First-principles data

alpha-ZrSi (Pnma, no. 62), relaxed using the r2SCAN functional, b the shortest axis and a the longest
functional: r²SCAN
ballistic conductance per unit area across the (001) plane: 0.230 ×10¹⁵ S/m²
ballistic conductance per unit area across the (100) plane: 0.243 ×10¹⁵ S/m²
ballistic conductance per unit area across the (010) plane: 0.247 ×10¹⁵ S/m²
ballistic conductance per unit area across the (110) plane: 0.243 ×10¹⁵ S/m²
ballistic conductance per unit area across the (101) plane: 0.242 ×10¹⁵ S/m²
ballistic conductance per unit area across the (011) plane: 0.247 ×10¹⁵ S/m²

Mg2Tl (P-62m), r2SCAN structure
functional: GGA-PBEsol
ballistic conductance per unit area across the (0001) plane: 0.563 ×10¹⁵ S/m²
ballistic conductance per unit area across the (10-10) plane: 0.457 ×10¹⁵ S/m²
ballistic conductance per unit area across the (11-20) plane: 0.449 ×10¹⁵ S/m²
ballistic conductance per unit area across the (10-11) plane: 0.576 ×10¹⁵ S/m²

orthorhombic La2CuGe6 (Amm2, no. 38), relaxed using the r2SCAN functional, b the shortest axis and c the longest
functional: r²SCAN
ballistic conductance per unit area across the (111) plane: 0.321 ×10¹⁵ S/m²

TaNiB (Cmcm), r2SCAN structure, axes c < a < b
functional: r²SCAN
ballistic conductance per unit area across the (111) plane: 0.529 ×10¹⁵ S/m²

hexagonal Lu5Si3C (P6_3/mcm, no. 193), geometry optimized at the r²SCAN level
functional: HSE06
ballistic conductance per unit area across the (0001) plane: 0.391 ×10¹⁵ S/m²
ballistic conductance per unit area across the (10-10) plane: 0.171 ×10¹⁵ S/m²
ballistic conductance per unit area across the (11-20) plane: 0.170 ×10¹⁵ S/m²
ballistic conductance per unit area across the (10-11) plane: 0.321 ×10¹⁵ S/m²

L12 Al3Zr, geometry optimized at the r²SCAN level
functional: r2SCAN + SOC
ballistic conductance per unit area across the (001) plane: 0.770 ×10¹⁵ S/m²
ballistic conductance per unit area across the (110) plane: 0.767 ×10¹⁵ S/m²
ballistic conductance per unit area across the (111) plane: 0.760 ×10¹⁵ S/m²

HfGa (Pbcm), r2SCAN structure, axes c < b < a
functional: GGA-PBEsol
ballistic conductance per unit area across the (111) plane: 0.305 ×10¹⁵ S/m²

tetragonal Pd5TlAs (P4/mmm, no. 123), geometry optimized at the r²SCAN level
functional: LAK
ballistic conductance per unit area across the (001) plane: 0.258 ×10¹⁵ S/m²
ballistic conductance per unit area across the (100) plane: 0.207 ×10¹⁵ S/m²
ballistic conductance per unit area across the (110) plane: 0.222 ×10¹⁵ S/m²
ballistic conductance per unit area across the (101) plane: 0.222 ×10¹⁵ S/m²
ballistic conductance per unit area across the (111) plane: 0.224 ×10¹⁵ S/m²

tetragonal LaCuSb2 (P4/nmm, no. 129), geometry optimized at the r²SCAN level
functional: GGA-PBEsol
remark: without dispersion, so weakly bound layers or chains may lie too far apart
ballistic conductance per unit area across the (001) plane: 0.117 ×10¹⁵ S/m²
ballistic conductance per unit area across the (100) plane: 0.460 ×10¹⁵ S/m²
ballistic conductance per unit area across the (110) plane: 0.402 ×10¹⁵ S/m²
ballistic conductance per unit area across the (101) plane: 0.429 ×10¹⁵ S/m²
ballistic conductance per unit area across the (111) plane: 0.388 ×10¹⁵ S/m²

orthorhombic Ba7Al4Ge9 (Fmm2, no. 42), r²SCAN geometry, c < a < b setting
functional: LAK
ballistic conductance per unit area across the (111) plane: 0.137 ×10¹⁵ S/m²

rhombohedral ScHCl (R-3m, no. 166), geometry optimized at the r²SCAN level
functional: GGA-PBEsol
remark: without dispersion, so weakly bound layers or chains may lie too far apart
ballistic conductance per unit area across the (0001) plane: 0.00884 ×10¹⁵ S/m²
ballistic conductance per unit area across the (10-10) plane: 0.152 ×10¹⁵ S/m²
ballistic conductance per unit area across the (11-20) plane: 0.152 ×10¹⁵ S/m²
ballistic conductance per unit area across the (10-11) plane: 0.151 ×10¹⁵ S/m²

orthorhombic OsB2, r2SCAN cell and atomic positions, with b > c > a
functional: LAK
ballistic conductance per unit area across the (001) plane: 0.441 ×10¹⁵ S/m²
ballistic conductance per unit area across the (100) plane: 0.431 ×10¹⁵ S/m²
ballistic conductance per unit area across the (010) plane: 0.557 ×10¹⁵ S/m²
ballistic conductance per unit area across the (110) plane: 0.452 ×10¹⁵ S/m²
ballistic conductance per unit area across the (101) plane: 0.451 ×10¹⁵ S/m²
ballistic conductance per unit area across the (011) plane: 0.503 ×10¹⁵ S/m²

AlB2-type TiB2, geometry optimized at the r²SCAN level
functional: GGA-PBEsol
ballistic conductance per unit area across the (0001) plane: 0.289 ×10¹⁵ S/m²
ballistic conductance per unit area across the (10-10) plane: 0.343 ×10¹⁵ S/m²
ballistic conductance per unit area across the (11-20) plane: 0.345 ×10¹⁵ S/m²
ballistic conductance per unit area across the (10-11) plane: 0.326 ×10¹⁵ S/m²

CaPdPb (P-62m), r2SCAN structure
functional: LAK
ballistic conductance per unit area across the (0001) plane: 0.372 ×10¹⁵ S/m²
ballistic conductance per unit area across the (10-10) plane: 0.313 ×10¹⁵ S/m²
ballistic conductance per unit area across the (11-20) plane: 0.318 ×10¹⁵ S/m²
ballistic conductance per unit area across the (10-11) plane: 0.389 ×10¹⁵ S/m²

orthorhombic Sc3As2 (Pnma, no. 62), relaxed using the r2SCAN functional, b the shortest axis and c the longest
functional: GGA-PBEsol
ballistic conductance per unit area across the (111) plane: 0.298 ×10¹⁵ S/m²

HgTl (Pm-3m), r2SCAN structure
functional: r2SCAN + SOC
ballistic conductance per unit area across the (001) plane: 0.804 ×10¹⁵ S/m²
ballistic conductance per unit area across the (110) plane: 0.844 ×10¹⁵ S/m²
ballistic conductance per unit area across the (111) plane: 0.846 ×10¹⁵ S/m²